Compound  Space group  System  Theory  Remark  Result
Mn₂LaBaS₅  P4/mmm, tetragonal  neutral S-on-Mn antisite defect, 36-atom cell, from the pure elements  r2SCAN+rVV10  not the ground state; doubtful  defect formation energy 2.9 eV
GeBiGaTe4  C2/m  sheet, 1 layer  vdW-DF2  -  density of states within about 0.2 eV of the Fermi level 0.413 states/eV per atom
Al₃Ga₂O₈  C2/m, monoclinic  (100) surface, 13.5 Å film  HSE06  -  work function 7.7 eV
MgBe2Se3  Cc  (010) surface, 11.5 Å film  PBEsol  -  electron affinity 3.1 eV